Crystal & Symmetry & System & Theory & Remark & Substitution energy [eV] \\
\hline
Zr2Ir3PtSi4 & C222 & Ti substituting for Zr, 1 in 6 & r2SCAN-L & doubtful: it includes the strain energy of another functional's geometry & 1.16 \\